DFT results

Ga4CdSb4S (R3m), temperature: 900, bands: hse06, doping: 19 by Boltzmann transport at a constant relaxation time (r²SCAN's bands fitted to HSE06's, with spin-orbit coupling) → thermoelectric power from the band structure alone for 10¹⁹ electrons/cm³ at 900 K -188 uV/K, conductivity mass of electrons (n = 10¹⁹ cm⁻³, T = 900 K) 0.15 m_0, Fermi surface complexity factor at an electron concentration of 10¹⁹ cm⁻³ and 900 K 0.8, (S²σ)_max for electron doping (CRTA, τ = 10 fs, T = 900 K) 36.5 μW/(cm K²), doping-optimised n-type power factor along the most favourable axis at 900 K for a 10 fs scattering time 42.3 μW/(cm K²), n-type power factor anisotropy at 900 K (best-axis peak over worst-axis value at the same doping) 1.7
InYN2 (Pmma) by PBEsol, with the gap widened to HSE06's → ion-clamped dielectric constant (Eg increased to the HSE06 value) 6.7, static dielectric constant with the band gap corrected to the HSE06 value 36.4
SnCoNb half-Heusler by DFT (r2SCAN) → total magnetic moment per atom 0.0 μ_B/atom
Ruddlesden–Popper Ti2Sr3O7 (I4/mmm) by DFT (r2SCAN) → r2SCAN phonon thermal conductivity κph in the direction of best heat conduction at 300 K 5.69 W/m·K
Ho2C2Te (C2/c) by DFT (r2SCAN) → density 8.11 g/cm³, energy above the convex hull of competing phases -22 meV per atom, N(EF) 0.19 per eV per atom
SnB4S7 (Pmn21) by r²SCAN+rVV10 → shear elastic modulus 56 GPa, modulus of elasticity 129 GPa
Er4KGe4(011) slab (Pnma) by DFT (r2SCAN) → work function φ 2.9 eV
MgLi4 (R-3m) by DFT (r2SCAN) → ρph(300 K) along the best-conducting direction (r2SCAN) 9.12 μΩ-cm
BaP2 (P21/c) by strained cells' stresses (r²SCAN+rVV10) → longitudinal modulus used as AMSET input 74 GPa
GeMo2O8 (P2/c) by hybrid DFT (HSE06) → phonon thermal conductivity in the direction of highest conductivity at 300 K from HSE06 Boltzmann transport calculations 7.81 W/m·K
Rb2Sb3Te6 (C2/m), (11-1) surface by r²SCAN+rVV10 → surface energy 0.2 J m⁻²
Al2O3 (Pbcn) by DD-r²SCANH → theoretical band gap 9.4 eV [experimental value: Al2O3 (phase not stated): band gap 8.7 eV (approximate value)]